At the rMS-RPBEl level, In2Sb4O8BrCl (I4/mmm) (remark: doubtful: it includes the strain energy of another functional's geometry) shows a formation energy referenced to the P4/mmm phases of InSb2O4Br and InSb2O4Cl of 1.389 meV per atom.